Calculated properties

| crystal | method | remark | Griffith work of fracture of the perfect crystal on the boundary planes [J m-2] |
|---|---|---|---|
| the (301)[010] symmetric tilt grain boundary in rutile TiO2 | DFT (r2SCAN) | not checked against measurements | 2.32 |
| Σ43 (761)[-111] symmetric tilt grain boundary in diamond-cubic Si | DFT (r2SCAN) | not checked against measurements | 3.42 |
| Σ97 (5 5 12)[1-10] symmetric tilt grain boundary in bcc Ta | DFT (r2SCAN) | not checked against measurements | 5.84 |
| (-103) TB in monoclinic HfO2 | DFT (r2SCAN) | not checked against measurements | 4.68 |
| Σ13 (510)[001] symmetric tilt grain boundary in diamond-cubic C | DFT (r2SCAN) | not checked against measurements | 10.95 |
| (31-43) twin boundary of hexagonal close-packed Hf | DFT (r2SCAN) | not checked against measurements | 4.15 |
| Σ43 (556)[1-10] symmetric tilt grain boundary in bcc Nb | DFT (r2SCAN) | not checked against measurements | 5.07 |
| Σ11 (332)[1-10] symmetric tilt grain boundary in diamond-cubic Ge | DFT (r2SCAN) | not checked against measurements | 2.49 |
| Σ67 (337)[1-10] symmetric tilt grain boundary in rock-salt HfN | DFT (r2SCAN) | not checked against measurements | 4.75 |
| bcc-Fe Σ25(534) STGB with tilt axis [11-2] | DFT (r2SCAN) | not checked against measurements | 5.26 |
| [1-10] symmetric tilt grain boundary Σ67(337) in FCC Al | DFT (r2SCAN) | not checked against measurements | 2.14 |
| (31-44) twin boundary of WC-structured TaN | DFT (r2SCAN) | not checked against measurements | 6.68 |
| Σ51 (551)[1-10] symmetric tilt grain boundary in rock-salt MgO | DFT (r2SCAN) | not checked against measurements | 6.08 |
| the (110) twin boundary in B20 CoSi | DFT (r2SCAN) | not checked against measurements | 4.12 |